Computed values

Ga17In19N36:Cd (30 nm thick) by HSE06 multiphonon and radiative capture coefficients in Shockley-Read-Hall statistics => log₁₀ of the Shockley-Read-Hall (SRH) carrier lifetime -4.58 s